Calculated properties

Task: estimate the DFT (r2SCAN) result for a Zn atom (bonded to 4 O at 1.92 to 2.07 Å) in amorphous InGaZnO<sub>4</sub> with a low mass density of 5.53 g cm⁻³ (undefected host, quenched structure no. 7) (remark: such values missed their lab check; a learned potential made the glass).
Answer: ⁶⁷Zn quadrupole coupling constant (C_Q) 20.6 MHz and asymmetry parameter of the nuclear quadrupole interaction 0.81

Q: What does LC-ωPBE-D3(BJ)/SMD//B3LYP-D4 with no outer waters give for the aqueous conversion of [Co(C3H2O4)(H2O)4] (octahedral, quartet, ligand bound by 2 carboxyl O) to [Co(C3H2O4)(H2O)5] (octahedral, quartet, ligand bound by 1 carboxyl O) (balanced by liquid water; ligand, in any protonation state: malonate) (remark: not checked against measurements)?
A: The standard-state Gibbs free energy change (25 °C) is 25.8 kJ mol⁻¹.